Calculated properties

thermal atomic layer deposition of Ni on Ni(111) from Ni(CO)4 and O3, with Ni(CO)4 dosed first, doses: 10 Pa for 2 s then 100 Pa for 10 s, with 5 s purges by a mean-field microkinetic model on RPBE//rev-vdW-DF2 (worse than guessing on published processes) (remark: this model missed its lab check; the growth of metal is probably false, as such processes give oxides; the model has no sink for the precursor's carbon, so any that stays limits growth; saturation is unsure, as dense layers rebuild the surface; unlimited, CVD-like growth from an endless supply of gas) -> net number of Ni atoms deposited per unit area per cycle at 100 °C 740 atoms/nm², net number of Ni atoms deposited per unit area per cycle at 200 °C 80000 atoms/nm², net number of Ni atoms deposited per unit area per cycle at 300 °C 170000 atoms/nm², net number of Ni atoms deposited per unit area per cycle at 400 °C 160000 atoms/nm²